Computed values

TiTaTc2 [No. 225] by r2SCAN -> ΔEf -0.6 eV per atom
MoAlB MAB phase [Cmcm] by r2SCAN -> plasma frequency anisotropy ωp,mid/ωp,max along the principal axes 0.72, solar absorptivity of a planar surface 53 %, visible light transmittance of a film 10 nm thick 24.4 %, quasi-static Q_LSPR (−ε1/ε2) at 555 nm 0.00, reflectance (555 nm) 45 %, absolute reflectance anisotropy between polarizations at 555 nm 13 points
LiErS2 [No. 166] by r2SCAN (remark: 4f moments left out) -> net spin moment 0.0 μ_B/atom
ZnIn4P4S [No. 160], temperature: 300, grain: 20 by Boltzmann equation in PET-MAD, on a structure that the potential relaxed and DFT didn't -> average κL at room temperature (MLIP, BTE) 12.35 W m-1 K-1, maximum directional lattice thermal conductivity κ_lat at room temperature (BTE with MLIP force constants) 13.98 W m-1 K-1, phonon thermal conductivity κph in the direction where it is lowest, from the Boltzmann equation with an ML potential at room temperature 11.54 W m-1 K-1, lattice thermal conductivity anisotropy ratio κ_max/κ_min at room temperature (BTE, machine-learned potential) 1.21, Tr(κL)/3 of the isotope-pure crystal at room temperature from the phonon Boltzmann equation with an ML interatomic potential 12.45 W m-1 K-1, average phonon linewidth-to-frequency ratio at room temperature from the Boltzmann transport equation with a machine-learned interatomic potential 1.37 %
RbTlHfSe3 [No. 11] by PBEsol, with HSE06's band energies -> acoustic-phonon contribution to the hole resistivity, to the nearest 5% 0.00 %, hole transport relaxation time τh 10 fs, full-matrix-element hole mobility along the axis where it is largest 56 cm2/V·s, magnitude of the Seebeck coefficient at a hole concentration of 10¹⁸ cm⁻³ in that model 430 uV/K, hole DOS effective mass from the HSE06 band structure 0.68 m_0, p-type weighted mobility μp(md*/m0)^(3/2) 18 cm2/V·s
Ag2CdGeS4 [Pna21] by G0W0 from r²SCAN, with spin-orbit coupling where it matters, averaged at 300 K, over all directions -> average electron effective mass (G0W0) 0.181 m_0
magnesium tetraboride (MgB4) [No. 62] by r²SCAN with the gap of HSE06, with independent particles -> imaginary part of the film's refractive index at 365 nm 0.82, n_film(365 nm) 3.58
polonium(IV) oxide (PoO2) [No. 225] by HSE06, on the structure from r²SCAN+rVV10 -> HSE06 electronic dielectric constant 6.99
HfNb2P [Cmcm] by the Boltzmann equation for a metal (on r²SCAN's electron-phonon coupling, with PBEsol's spin-orbit correction) -> electronic mean free path ℓ at room temperature from r²SCAN, with any spin–orbit coupling correction included 9.3 nm, intrinsic (phonon-limited) resistivity ρ at room temperature 21.61 μΩ-cm, r2SCAN square-wire resistivity ρ (w = 8 nm, T = 300 K, any SOC correction included) 39.1 μΩ-cm, τ_Drude (300 K, r2SCAN, SOC-corrected where applicable) 16.9 fs, resistivity anisotropy ρ_max/ρ_min (r2SCAN, with any spin-orbit correction) 1.41, minimum over directions of the phonon-limited resistivity ρ at room temperature (r2SCAN, with SOC correction if any) 17.79 μΩ-cm
Sr2AuN [No. 63] by r2SCAN -> net spin moment 0.0 μ_B/atom
MnFe5Al6 [No. 123], (106) slab by r2SCAN -> work function 4.7 eV
ScNiGe [No. 62] by r2SCAN -> resistivity × mean free path (ρλ) 16.9 10⁻¹⁶ Ω m², ρλ along the best axis 10.6 10⁻¹⁶ Ω m², highest ρλ among the transport axes 30.7 10⁻¹⁶ Ω m², net transport spin polarization along the majority-spin direction 0.00 %
BaSrBiSbO6 [R3] by r²SCAN with the gap of HSE06, with independent particles -> imaginary part of the film's refractive index at 193 nm 0.85, n_film(193 nm) 2.01
Cu6SnO8 [Fm-3m] by r²SCAN+U -> crystal density 5.41 g/cc, energy relative to competing phases 57 meV/atom
Cu2InAlSe4 [No. 82] by HSE06 -> calculated Eg^dir 1.50 eV, crystal density 5.19 g/cc, energy relative to competing phases 3 meV/atom
Li2SnSe3 [No. 9] by r²SCANh -> net spin moment 0.0 μ_B/atom